Computed values

When thermal ALD of Mo2N on Mo/N-terminated β-Mo2N(001) from Mo(N(CH3)2)4, then NH3, then H2 (doses: 10 Pa for 2 s then 100 Pa for 10 s then 100 Pa for 10 s, with 5 s purges) is calculated with a mean-field microkinetic model on RPBE//rev-vdW-DF2 (worse than guessing on published processes) (remark: this model missed its lab check; the model lacks some of a nitride's states, so a lack of growth may be false; the model has no sink for the precursor's carbon, so any that stays limits growth; saturation is unsure, as dense layers rebuild the surface; no growth of Mo2N; that may be false, as this functional puts deposition too far uphill), the net growth per cycle (GPC) of Mo at 400 °C is 0.00 atoms/nm² and the net growth per cycle (GPC) of N at 400 °C is 0.00 atoms/nm².

When thermal-mode ALD of Mo₅Si₃, step 1 Mo(C₆H₆)₂, step 2 SiH₃Cl, on the Si-terminated Mo₅Si₃(110) growth surface (doses: 10 Pa for 2 s then 100 Pa for 10 s, with 5 s purges) is calculated with a mean-field microkinetic model on optB88-vdW//rev-vdW-DF2 (worse than guessing on published processes) (remark: this model missed its lab check; the model has no sink for the precursor's carbon, so any that stays limits growth; no growth of Mo5Si3, with solid C favoured; that may be false, as this functional puts deposition too far uphill; the lack of growth may be false, as a ligand can't leave in the model), the net growth per cycle (GPC) of Mo at 200 °C is 0.00 atoms/nm² and the net growth per cycle (GPC) of Si at 200 °C is 0.00 atoms/nm².